Calculated properties

titanium aluminide (P4/mmm) (L1_0, shear on (111) along [1-10] with the remaining stress components relaxed to zero) was studied in r2SCAN (remark: run without spin, though a magnetic state lies lower at the highest stress), where its distance between the Ti-Al neighbours that the load stretches most (at 0% shear strain) equals 2.842 Å, its distance between the Ti-Al neighbours that the load stretches most (at 1.4% shear strain) equals 2.856 Å, its distance between the Ti-Al neighbours that the load stretches most (at 3.5% shear strain) equals 2.880 Å, its distance between the Ti-Al neighbours that the load stretches most (at 7% shear strain) equals 2.922 Å, its distance between the Ti-Al neighbours that the load stretches most (at 10.5% shear strain) equals 2.969 Å and its distance between the Ti-Al neighbours that the load stretches most (at 14% shear strain) equals 3.021 Å.